Calculated properties

Q: What does AFQMC on the volume (against r2SCAN) give for Rb2LiAlF6 in Fm-3m?
A: The auxiliary-field quantum Monte Carlo correction to the volume is -1.5 %.